Simulation summary

r2SCAN meta-GGA predicts that polar Pca2₁ Hf₀.₅Zr₀.₅O₂ with cation-site Sc and anion-site Cl fractions of 6.25% and 3.12% respectively (zero external stress, one Hf₁₅Zr₁₅Sc₂O₆₂Cl₂ SQS supercell, one domain, index 1 for the long axis and 3 for the polar axis, pointing along P relative to fluorite) (remark: not checked against measurements) has a piezoelectric tensor component e33 of -1.64 C m⁻², a piezoelectric tensor component e31 of -2.10 C m⁻², a piezoelectric tensor component e32 of -1.79 C m⁻², a piezoelectric tensor component e15 of -0.37 C m⁻² and a piezoelectric tensor component e24 of 0.60 C m⁻².
HSE06 hybrid DFT predicts that polar orthorhombic (Pca21) Hf0.25Zr0.75O2 with Ga on 6.25% of the cation sites and compensating vacancies on 1.56% of the O sites (stress-free, one quasi-random Zr23Hf7Ga2O63 cell, single domain, axis 1 the long one and 3 along the polarization as counted from fluorite) (remark: not checked against measurements) has a piezoelectric tensor component e33 of -1.08 C m⁻², a piezoelectric tensor component e31 of -1.77 C m⁻², a piezoelectric tensor component e32 of -1.64 C m⁻², a piezoelectric tensor component e15 of -0.31 C m⁻² and a piezoelectric tensor component e24 of 0.85 C m⁻².
r2SCAN meta-GGA gives polar Pca2₁ ZrO₂ with cation-site La and anion-site H fractions of 3.12% and 1.56% respectively (zero external stress, one Zr₃₁LaO₆₃H SQS supercell, one domain, index 1 for the long axis and 3 for the polar axis, pointing along P relative to fluorite) (remark: not checked against measurements) a piezoelectric tensor component e33 of -1.48 C m⁻², a piezoelectric tensor component e31 of -1.95 C m⁻², a piezoelectric tensor component e32 of -1.85 C m⁻², a piezoelectric tensor component e15 of -0.32 C m⁻² and a piezoelectric tensor component e24 of 0.69 C m⁻².
DFT-LDA gives wurtzite-structure GaN containing 16.7 at.% magnesium and 16.7 at.% hafnium relative to total cations ((0001) film, ε_xx = ε_yy = 0%, single SQS cell (Ga₃₂Mg₈Hf₈N₄₈), single ferroelectric domain) (remark: not checked against measurements) a piezoelectric tensor component e33 of 1.72 C m⁻², a piezoelectric tensor component e31 of -0.54 C m⁻², a piezoelectric tensor component e15 of -0.30 C m⁻² and a piezoelectric modulus e31,f of a laterally clamped film of -1.34 C m⁻².
DFT (PBEsol) gives polar orthorhombic (Pca21) Hf0.5Zr0.5O2 with Y on 6.25% of the cation sites and Cl on 3.12% of the anion sites (stress-free, one quasi-random Hf15Zr15Y2O62Cl2 cell, single domain, axis 1 the long one and 3 along the polarization as counted from fluorite) (remark: not checked against measurements) a piezoelectric tensor component e33 of -1.55 C m⁻², a piezoelectric tensor component e31 of -1.57 C m⁻², a piezoelectric tensor component e32 of -1.66 C m⁻², a piezoelectric tensor component e15 of -0.23 C m⁻² and a piezoelectric tensor component e24 of 0.62 C m⁻².
r²SCAN+rVV10 gives polar orthorhombic (Pca21) Hf0.5Zr0.5O2 with Ca on 6.25% of the cation sites and Ta on 12.5% of the cation sites (stress-free, one quasi-random Hf13Zr13Ta4Ca2O64 cell, single domain, axis 1 the long one and 3 along the polarization as counted from fluorite) (remark: not checked against measurements) a piezoelectric tensor component e33 of -1.67 C m⁻², a piezoelectric tensor component e31 of -1.81 C m⁻², a piezoelectric tensor component e32 of -1.69 C m⁻², a piezoelectric tensor component e15 of -0.19 C m⁻² and a piezoelectric tensor component e24 of 0.76 C m⁻².
r²SCAN+rVV10 gives Ba-doped polar orthorhombic HfO₂ (Pca2₁) with Ba on 6.25% of cation sites and charge-compensating vacancies on 3.12% of O sites ((111) thin film under -2% epitaxial strain, equal biaxial, one Hf₃₀Ba₂O₆₂ SQS supercell, single-domain, Cartesian 1 along the longest lattice vector of the polar cell, 3 along +P with fluorite as the zero of polarization) (remark: not checked against measurements) a piezoelectric tensor component e33 of -2.16 C m⁻², a piezoelectric tensor component e31 of -1.46 C m⁻², a piezoelectric tensor component e32 of -2.14 C m⁻², a piezoelectric tensor component e15 of -0.33 C m⁻² and a piezoelectric tensor component e24 of 0.47 C m⁻².
DFT-LDA gives Sr/W co-substituted Pca2₁ Hf₀.₅Zr₀.₅O₂ (Sr on 6.25% of cation sites, W on 6.25% of cation sites) (zero external stress, one Hf₁₄Zr₁₄Sr₂W₂O₆₄ SQS supercell, one domain, index 1 for the long axis and 3 for the polar axis, pointing along P relative to fluorite) (remark: not checked against measurements) a piezoelectric tensor component e33 of -1.75 C m⁻², a piezoelectric tensor component e31 of -1.50 C m⁻², a piezoelectric tensor component e32 of -1.50 C m⁻², a piezoelectric tensor component e15 of -0.15 C m⁻² and a piezoelectric tensor component e24 of 0.79 C m⁻².